Computed values

| Compound | Case | Functional | Remark | ¹⁷O Fermi contact term [MHz] | ¹⁷O hyperfine tensor eigenvalue closest to zero [MHz] | ¹⁷O hyperfine principal value (intermediate in magnitude) [MHz] | ¹⁷O hyperfine tensor eigenvalue of greatest magnitude [MHz] |
|---|---|---|---|---|---|---|---|
| amorphous indium gallium zinc oxide with an atomic ratio of In:Ga:Zn = 1:2:1 | O atom (neighbours Ga at 1.85 Å (which has 4 O), Ga at 1.86 Å (3 O), Zn at 2.02 Å (4 O); 3.07 Å from the defect) at an O vacancy (charge +1; the missing O was bonded to 3 Ga; nearest metals Ga at 1.7 Å, Ga at 2.7 Å, Ga at 3.2 Å, Zn at 3.3 Å and Zn at 3.4 Å) | HSE06 on r2SCAN geometries | not checked against measurements; a learned potential made the glass; this form is never the stable one in HSE06 | -68.2 | -55.3 | -55.5 | -93.7 |
| amorphous indium gallium zinc oxide with an atomic ratio of In:Ga:Zn = 5:1:3 | O atom (neighbours Zn at 1.98 Å (which has 4 O), In at 2.18 Å (5 O), In at 2.23 Å (6 O), In at 2.29 Å (5 O); 2.73 Å from the defect) at an O vacancy holding one H (charge 0; as H on metal; the missing O was bonded to 2 In, 1 Ga and 1 Zn; nearest metals In at 2.0 Å, In at 2.0 Å, In at 2.6 Å, In at 3.3 Å and Ga at 3.5 Å) | r2SCAN | not checked against measurements; a learned potential made the glass; the structure isn't a minimum in HSE06; it may ionize in a larger cell; this form is never the stable one in HSE06 | -102 | -93.0 | -93.0 | -122 |
| a-GaZnO (Ga:Zn = 1:5) | O atom (neighbours Zn at 1.86 Å (which has 3 O), Zn at 1.91 Å (4 O), Zn at 1.97 Å (4 O); 2.17 Å from the defect) at an O vacancy holding one H (charge 0; as H on metal; the missing O was bonded to 1 Ga and 3 Zn; nearest metals Ga at 1.7 Å, Zn at 2.2 Å, Zn at 2.3 Å, Zn at 2.7 Å and Zn at 3.3 Å) | HSE06 on r2SCAN geometries | not checked against measurements; a learned potential made the glass; it may ionize in a larger cell; this form is never the stable one in HSE06 | -34.4 | -15.1 | -15.3 | -72.7 |
| amorphous indium gallium zinc oxide with an atomic ratio of In:Ga:Zn = 4:1:1 | O atom (neighbours Zn at 2.00 Å (which has 4 O), In at 2.12 Å (4 O), In at 2.16 Å (5 O), In at 2.32 Å (5 O); 3.01 Å from the defect) at an O vacancy (charge +1; the missing O was bonded to 3 In and 1 Zn; nearest metals In at 2.2 Å, In at 2.3 Å, Zn at 2.6 Å, In at 2.6 Å and Ga at 3.3 Å) | LAK on r2SCAN geometries | not checked against measurements; a learned potential made the glass; it may ionize in a larger cell; this form is never the stable one in HSE06 | -110 | -100 | -101 | -129 |
| a-InGaZnO₄ at a low density of 5.24 g/cm³ | O atom (neighbours Ga at 1.87 Å (which has 4 O), Ga at 1.88 Å (3 O), In at 2.12 Å (5 O); 3.14 Å from the defect) at an O vacancy holding one H (charge 0; as H on metal; the missing O was bonded to 1 Ga and 2 Zn; nearest metals Ga at 1.8 Å, Zn at 1.9 Å, Zn at 2.1 Å, Zn at 2.8 Å and Zn at 3.8 Å) | r2SCAN | not checked against measurements; a learned potential made the glass; it may ionize in a larger cell; this form is never the stable one in HSE06 | -44.1 | -39.2 | -39.4 | -53.7 |
| a-InZnO (In:Zn = 5:1) | O atom (neighbours In at 2.10 Å (which has 5 O), In at 2.25 Å (4 O), In at 2.41 Å (6 O), In at 2.42 Å (6 O); 2.83 Å from the defect) at an O vacancy (charge +1; the missing O was bonded to 3 In; nearest metals In at 2.1 Å, In at 2.5 Å, In at 2.6 Å, In at 3.1 Å and In at 3.3 Å) | HSE06 on r2SCAN geometries | not checked against measurements; a learned potential made the glass; it may ionize in a larger cell; this form is never the stable one in HSE06 | -84.0 | -68.0 | -69.0 | -116 |
| amorphous indium gallium zinc oxide with an atomic ratio of In:Ga:Zn = 2:1:3 | O atom (neighbours Ga at 1.86 Å (which has 4 O), In at 2.16 Å (5 O), In at 2.23 Å (6 O), In at 2.33 Å (6 O); 2.77 Å from the defect) at an O vacancy (charge +1; the missing O was bonded to 2 In, 1 Ga and 1 Zn; nearest metals Ga at 1.8 Å, In at 2.3 Å, In at 2.4 Å, Zn at 2.5 Å and Ga at 3.2 Å) | r2SCAN | not checked against measurements; a learned potential made the glass; it may ionize in a larger cell; this form is never the stable one in HSE06 | -54.1 | -47.2 | -47.4 | -67.6 |
| amorphous In-Ga-Zn oxide (In:Ga:Zn = 1:3:2) | O atom (neighbours Ga at 1.86 Å (which has 3 O), Ga at 1.88 Å (4 O), Zn at 1.96 Å (4 O); 2.74 Å from the defect) at an O vacancy holding one H (charge 0; as H on metal; the missing O was bonded to 1 Ga and 3 Zn; nearest metals Zn at 1.4 Å, Ga at 1.8 Å, Ga at 3.2 Å, Zn at 3.4 Å and Ga at 3.6 Å) | LAK on r2SCAN geometries | not checked against measurements; a learned potential made the glass; this form is never the stable one in HSE06 | -57.7 | -46.9 | -47.2 | -79.1 |
| amorphous In-Ga oxide (In:Ga = 1:1) | O atom (neighbours Ga at 1.89 Å (which has 3 O), Ga at 1.93 Å (5 O), Ga at 1.94 Å (4 O); 3.05 Å from the defect) at an O vacancy (charge +1; the missing O was bonded to 3 Ga; nearest metals Ga at 1.8 Å, Ga at 2.5 Å, Ga at 2.7 Å, In at 3.0 Å and Ga at 3.3 Å) | r2SCAN | not checked against measurements; a learned potential made the glass; it may ionize in a larger cell; this form is never the stable one in HSE06 | -71.2 | -64.0 | -64.2 | -85.5 |
| amorphous indium gallium zinc oxide with an atomic ratio of In:Ga:Zn = 1:1:4 | O atom (neighbours Ga at 1.86 Å (which has 3 O), Zn at 1.95 Å (4 O), Zn at 1.95 Å (4 O); 3.2 Å from the defect) at an O vacancy (charge +1; the missing O was bonded to 1 In, 1 Ga and 2 Zn; nearest metals Ga at 1.8 Å, Zn at 2.0 Å, In at 2.5 Å, Zn at 2.6 Å and Ga at 3.2 Å) | r2SCAN | not checked against measurements; a learned potential made the glass; this form is never the stable one in HSE06 | -43.7 | -31.3 | -31.7 | -68.1 |
| amorphous Ga2O3 | O atom (neighbours Ga at 1.82 Å (which has 4 O), Ga at 1.88 Å (4 O), Ga at 1.98 Å (5 O); 2.35 Å from the defect) at interstitial H (charge 0; as unbonded H; nearest metals Ga at 2.4 Å, Ga at 2.7 Å, Ga at 2.8 Å, Ga at 2.9 Å and Ga at 3.0 Å) | HSE06 on r2SCAN geometries | a learned potential made the glass; this form is never the stable one in HSE06 | -39.0 | -29.9 | -30.6 | -56.6 |
| amorphous indium gallium zinc oxide with an atomic ratio of In:Ga:Zn = 1:1:2 | O atom (neighbours Zn at 2.01 Å (which has 4 O), Zn at 2.07 Å (4 O), In at 2.10 Å (4 O), In at 2.11 Å (5 O); 3.06 Å from the defect) at an O vacancy (charge +1; the missing O was bonded to 1 In and 3 Zn; nearest metals Zn at 1.9 Å, In at 1.9 Å, Zn at 2.3 Å, Zn at 2.5 Å and Zn at 3.5 Å) | LAK on r2SCAN geometries | not checked against measurements; a learned potential made the glass; this form is never the stable one in HSE06 | -55.0 | -41.4 | -41.6 | -82.1 |